Computed values

Nb4C3As (P63/mmc); r2SCAN; states at the Fermi level per eV per atom of its element (Nb 4d) 0.38; states at the Fermi level per eV per atom of its element (C 2p) 0.061; states at the Fermi level per eV per atom of its element (As 4s) 0.004; states at the Fermi level per eV per atom of its element (As 4p) 0.12
La5In2Si2 (Cmce); r2SCAN; states at the Fermi level per eV per atom of its element (La 5d) 1.07; states at the Fermi level per eV per atom of its element (La 4f) 0.10; states at the Fermi level per eV per atom of its element (In 5s) 0.037; states at the Fermi level per eV per atom of its element (In 5p) 0.71; states at the Fermi level per eV per atom of its element (Si 3p) 0.17
CePt4In (F-43m); r2SCAN; states at the Fermi level per eV per atom of its element (Ce 5d) 0.39; states at the Fermi level per eV per atom of its element (Ce 4f) 2.02; states at the Fermi level per eV per atom of its element (Pt 5d) 0.29; states at the Fermi level per eV per atom of its element (In 5s) 0.014; states at the Fermi level per eV per atom of its element (In 5p) 0.78
Mg6Ni2In (Immm); r2SCAN; states at the Fermi level per eV per atom of its element (Ni 3d) 0.55; states at the Fermi level per eV per atom of its element (In 5s) 0.052; states at the Fermi level per eV per atom of its element (In 5p) 0.55
Ti3Pd2Si3 (Cmcm); r2SCAN; states at the Fermi level per eV per atom of its element (Ti 3d) 1.23; states at the Fermi level per eV per atom of its element (Pd 4d) 0.21; states at the Fermi level per eV per atom of its element (Si 3p) 0.17
Am2Nb2O7 (Cmc21); r2SCAN; states at the Fermi level per eV per atom of its element (Am 6d) 0.041; states at the Fermi level per eV per atom of its element (Am 5f) 2.10; states at the Fermi level per eV per atom of its element (Nb 4d) 0.47; states at the Fermi level per eV per atom of its element (O 2p) 0.063
V6GaSn (Amm2); r2SCAN; states at the Fermi level per eV per atom of its element (V 3d) 0.88; states at the Fermi level per eV per atom of its element (Ga 4s) 0.007; states at the Fermi level per eV per atom of its element (Ga 4p) 0.12; states at the Fermi level per eV per atom of its element (Sn 5s) 0.007; states at the Fermi level per eV per atom of its element (Sn 5p) 0.089
ZrTiMoRh (P4mm); r2SCAN; states at the Fermi level per eV per atom of its element (Zr 4d) 0.48; states at the Fermi level per eV per atom of its element (Ti 3d) 0.70; states at the Fermi level per eV per atom of its element (Mo 4d) 1.19; states at the Fermi level per eV per atom of its element (Rh 4d) 0.58
LiNiUS3 (P21/m); r2SCAN; states at the Fermi level per eV per atom of its element (Ni 3d) 0.65; states at the Fermi level per eV per atom of its element (U 6d) 0.040; states at the Fermi level per eV per atom of its element (U 5f) 0.63; states at the Fermi level per eV per atom of its element (S 3p) 0.085
YNi3Sn2 (P-62m); r2SCAN; states at the Fermi level per eV per atom of its element (Y 4d) 0.75; states at the Fermi level per eV per atom of its element (Ni 3d) 0.62; states at the Fermi level per eV per atom of its element (Sn 5s) 0.031; states at the Fermi level per eV per atom of its element (Sn 5p) 0.36
BaMgIn (Imm2); r2SCAN; states at the Fermi level per eV per atom of its element (Ba 5d) 0.70; states at the Fermi level per eV per atom of its element (In 5s) 0.018; states at the Fermi level per eV per atom of its element (In 5p) 0.60
Ti2Pd3 (C2/m); r2SCAN; states at the Fermi level per eV per atom of its element (Ti 3d) 1.22; states at the Fermi level per eV per atom of its element (Pd 4d) 0.22